First-principles data

r²SCAN+rVV10 predicts that a sheet of CaTlSCl (two layers, turned 180°, Tl over S) (remark: doubtful) has a valence band maximum below the vacuum level of 7.2 eV. HSE06+D3 predicts that a 2D sheet of GaTeSiAs (double layer, interlayer rotation 180°, Te at the As top site) (remark: doubtful) has a valence band maximum below the vacuum level of 5.9 eV. r2SCAN gives a sheet of MgSnSi2O6 (two layers, parallel, Sn over Si) (remark: doubtful) a valence band maximum below the vacuum level of 3.7 eV. LDA gives a sheet of In2SeS (remark: doubtful) a valence band maximum below the vacuum level of 6.3 eV. optB88-vdW gives a 2D sheet of Sb₂SSe₂ (bilayer, one layer rotated by 180°, Se directly above Se) a valence band maximum below the vacuum level of 5.6 eV. MS1 predicts that a 2D sheet of silicon disulfide (bilayer, 0° twist, S over deeper-lying S) has a valence band maximum below the vacuum level of 6.7 eV. HISS gives a 2D sheet of GaAlSeS (remark: doubtful) a valence band maximum below the vacuum level of 6.3 eV. r²SCAN+D3(BJ) gives a 2D sheet of scandium(III) selenide (bilayer, 0° twist, Se atop Se) a valence band maximum below the vacuum level of 6.7 eV. HSE06+D3 predicts that a 2D sheet of Po₃Bi₂ (bilayer, one layer rotated by 180°, Po directly above Po) has a valence band maximum below the vacuum level of 4.9 eV. r²SCAN+rVV10 gives a 2D sheet of Ge₂SeTe (remark: doubtful) a valence band maximum below the vacuum level of 4.3 eV. HSE06+D3 gives a 2D sheet of NbS₂H (bilayer, parallel stacking, S over H) a valence band maximum below the vacuum level of 6.8 eV. LDA gives a sheet of PbZnSeTe (two layers, turned 180°, Se over a hollow) (remark: doubtful) a valence band maximum below the vacuum level of 5.6 eV.